DFT results

We ran r2SCAN on Al9Sc2Y (P-3m1) and found that its phonon-limited resistivity at 300 K along the best direction in r2SCAN, with any correction for spin-orbit coupling is 7.32 μΩ cm.
When As3Ni3Sr (Pm-3n) is calculated with r2SCAN, the formation energy is -0.5 eV per atom.